Calculated properties

an optimally tuned hybrid with spin-orbit coupling predicts that orthorhombic LuInO3 (space group Ibca) has a theoretical electronic band gap of 4.30 eV.
DFT-HSE06 gives Sr3Al3N5 (space group P-1) a theoretical electronic band gap of 3.35 eV.
DFT-r2SCAN predicts that orthorhombic CsNd2CuSe4 (space group Cmcm) (remark: 4f levels left out) has a theoretical electronic band gap of 1.02 eV.
DFT-HSE06 gives triclinic SnTe7S8O32 (space group P1) a theoretical electronic band gap of 3.77 eV.
an optimally tuned hybrid with spin-orbit coupling gives orthorhombic CdZn4Te4Se (space group Imm2) a theoretical electronic band gap of 2.20 eV.
r²SCANh predicts that trigonal KLa12Ag3Ge4S28 (space group P3) has a theoretical electronic band gap of 2.70 eV.
DFT-HSE06 gives Y2ZnSe4 spinel a theoretical electronic band gap of 1.08 eV.
DFT-HSE06 predicts that rhombohedral Zn2InSbO6 (space group R3) has a theoretical electronic band gap of 3.06 eV.
DFT-HSE06 gives triclinic Al2Si4O10(O2) (space group P-1) a theoretical electronic band gap of 5.71 eV.
DFT-r2SCAN predicts that triclinic LaNi4O(AsO3)(AsO4)2 (space group P1) has a theoretical electronic band gap of 1.42 eV.
In experiments on BaCuSiTe3 (monoclinic), the band gap is 1.65 eV. an optimally tuned hybrid with spin-orbit coupling predicts that monoclinic BaCuSiTe3 (space group Pc) has a theoretical electronic band gap of 2.44 eV.
DFT-HSE06 predicts that hexagonal Sn6SiO8 (space group P6_3mc) has a theoretical electronic band gap of 2.55 eV.
DD-RSH-CAM with spin-orbit coupling gives YGa3N4 (space group Cm) a theoretical electronic band gap of 2.81 eV.
DFT-HSE06 gives monoclinic AgGaTeSe (space group Cc) a theoretical electronic band gap of 1.25 eV.
DFT-HSE06 gives Ca3NCl3 (space group I4132) a theoretical electronic band gap of 3.74 eV.
DFT-HSE06 predicts that orthorhombic SrLu2S4 (space group Pnma) has a theoretical electronic band gap of 2.53 eV.
DFT-HSE06 predicts that monoclinic SrWN3 (space group C2/c) has a theoretical electronic band gap of 2.12 eV.
DFT-HSE06 gives MoAs2O6 (space group Fmm2) a theoretical electronic band gap of 2.99 eV.
r²SCANh predicts that triclinic AlTe8Se7O32 (space group P1) has a theoretical electronic band gap of 1.49 eV.
an optimally tuned hybrid with spin-orbit coupling predicts that monoclinic Cu2Al2SeS3 (space group C2) has a theoretical electronic band gap of 3.21 eV.
G0W0 with spin-orbit coupling predicts that monoclinic Bi2MgSnO6 (space group P2_1/c) has a theoretical electronic band gap of 3.82 eV.
G0W0 with spin-orbit coupling gives tetragonal BiOS (space group I4/mmm) a theoretical electronic band gap of 1.04 eV.
DFT-HSE06 gives tetragonal Rb3TaO4 (space group I-42m) a theoretical electronic band gap of 4.84 eV.
Experimentally, Ag5SbS4 (Cmc21) has a band gap of 1.6 eV (stephanite). DFT-HSE06 predicts that stephanite (Ag5SbS4) has a theoretical electronic band gap of 1.57 eV.
DFT-HSE06 predicts that orthorhombic Rb3AsS4 (space group Pnma) has a theoretical electronic band gap of 3.32 eV.
TASK gives monoclinic NaCuO2 (space group C2/m) a theoretical electronic band gap of 1.03 eV.
DFT-HSE06 gives hexagonal Ba5(AsO4)3F (space group P6_3/m) a theoretical electronic band gap of 6.22 eV.
DFT-r2SCAN predicts that MnPdGe (space group P-62m) has a theoretical electronic band gap of 0.00 eV.
G0W0 with spin-orbit coupling gives In5P3S3 (space group Cm) a theoretical electronic band gap of 1.95 eV.
DFT-HSE06 predicts that orthorhombic RbMgPO4 (space group Pnma) has a theoretical electronic band gap of 6.00 eV.
DFT-HSE06 gives BaAs2 (space group P21/m) a theoretical electronic band gap of 0.00 eV.
r²SCANh gives monoclinic LuY7Ta24N48 (space group Cm) a theoretical electronic band gap of 1.39 eV.